| compound | space group | system | method | remark | result |
|---|---|---|---|---|---|
| InBO₂ | R3c | carriers: holes | HSE06 with spin-orbit coupling where it matters, at 300 K | - | hole density-of-states effective mass (HSE06) 0.70 m₀ |
| CaPbSe2 | P4/mmm | - | DFT-HSE06 | - | hole density-of-states effective mass (HSE06) 0.11 m₀; density of states effective mass for electrons mde with the HSE06 hybrid functional 0.10 m₀; hole Fermi surface complexity factor (HSE06) 1.6; mh* in the lightest direction (HSE06) 0.07 m₀; maximum effective mass of holes over all directions with the HSE06 hybrid functional 0.09 m₀; min[E_VB1(k) − E_VB2(k)] for the top two valence bands near the VBM (HSE06) 1.63 eV |
| IrSCl | P6₃mc | - | HSE06 with spin-orbit coupling where it matters, at 300 K | - | hole density-of-states effective mass (HSE06) 2.96 m₀ |
| ScHS | P6̄m2 | carriers: holes | HSE06 with spin-orbit coupling where it matters, at 300 K | - | hole density-of-states effective mass (HSE06) 0.22 m₀ |
| Be2(NH3)B4N4F4 | R3 | - | HSE06 with spin-orbit coupling where it matters, at 300 K | - | hole density-of-states effective mass (HSE06) 3.53 m₀ |
| CsSmHgTe3 | Cmcm | - | HSE06 with spin-orbit coupling where it matters, at 300 K | without spin-orbit coupling | hole density-of-states effective mass (HSE06) 0.63 m₀; density of states effective mass for electrons mde with the HSE06 hybrid functional 0.31 m₀ |
| Sr₆PbFe₄O₁₀Br₄Cl₂ | P4̄m2 | - | HSE06 with spin-orbit coupling where it matters, at 300 K | without spin-orbit coupling | hole density-of-states effective mass (HSE06) 0.87 m₀ |
| SiSeS | P2₁/c | - | HSE06 with spin-orbit coupling where it matters, at 300 K | - | hole density-of-states effective mass (HSE06) 8.77 m₀ |
| Sr₆PbFe₄O₁₀Cl₆ | P4/mmm | carriers: holes | HSE06 with spin-orbit coupling where it matters, at 300 K | without spin-orbit coupling | hole density-of-states effective mass (HSE06) 0.59 m₀ |
| Ba₃MgCd₅As₆ | P31m | - | HSE06 with spin-orbit coupling where it matters, at 300 K | - | hole density-of-states effective mass (HSE06) 0.30 m₀; density of states effective mass for electrons mde with the HSE06 hybrid functional 0.13 m₀ |
| ZnAlAsSe | P-3m1 | - | HSE06 with spin-orbit coupling where it matters, at 300 K | - | hole density-of-states effective mass (HSE06) 0.83 m₀ |
| YMoB₄ | Pbam | - | HSE06 with spin-orbit coupling where it matters, at 300 K | - | hole density-of-states effective mass (HSE06) 1.47 m₀ |
| CsGeCl3 | I-43m | carriers: holes | HSE06 with spin-orbit coupling where it matters, at 300 K | - | hole density-of-states effective mass (HSE06) 0.21 m₀ |
| monoclinic cupric oxide | - | - | DFT-HSE06 | without spin-orbit coupling | hole density-of-states effective mass (HSE06) 1.49 m₀; hole Fermi surface complexity factor (HSE06) 1.2; mh* in the lightest direction (HSE06) 0.76 m₀; maximum effective mass of holes over all directions with the HSE06 hybrid functional 3.37 m₀; min[E_VB1(k) − E_VB2(k)] for the top two valence bands near the VBM (HSE06) 1.42 eV; assured hole Fermi surface complexity factor (HSE06) 1.2 |
| Ag₃HgPO₄ | C2 | carriers: holes | HSE06 with spin-orbit coupling where it matters, at 300 K | - | hole density-of-states effective mass (HSE06) 0.50 m₀ |
| MgIn2P4 | I-42d | - | HSE06 with spin-orbit coupling where it matters, at 300 K | - | hole density-of-states effective mass (HSE06) 3.42 m₀ |
| germanium disulfide | P4₂/nmc | - | HSE06 with spin-orbit coupling where it matters, at 300 K | - | hole density-of-states effective mass (HSE06) 6.57 m₀ |
| Be₂(NH₃)B₂N₂F₄ | P3 | carriers: holes | HSE06 with spin-orbit coupling where it matters, at 300 K | - | hole density-of-states effective mass (HSE06) 2.53 m₀ |
| vanadium antimonate | I4₁/a | - | HSE06 with spin-orbit coupling where it matters, at 300 K | - | hole density-of-states effective mass (HSE06) 2.74 m₀ |
| radium telluride | Fm3̄m | - | HSE06 with spin-orbit coupling where it matters, at 300 K | - | hole density-of-states effective mass (HSE06) 1.06 m₀ |
| PaNb₃O₁₀ | P6/mmm | - | HSE06 with spin-orbit coupling where it matters, at 300 K | - | hole density-of-states effective mass (HSE06) 3.60 m₀ |
| Hg₂VO₃ | C2/m | carriers: holes | HSE06 with spin-orbit coupling where it matters, at 300 K | - | hole density-of-states effective mass (HSE06) 1.54 m₀ |
| Si₈BC₈P | P3m1 | - | HSE06 with spin-orbit coupling where it matters, at 300 K | - | hole density-of-states effective mass (HSE06) 1.07 m₀ |
| chalcopyrite cadmium germanium phosphide | I4̄2d | carriers: holes | HSE06 with spin-orbit coupling where it matters, at 300 K | - | hole density-of-states effective mass (HSE06) 0.34 m₀ |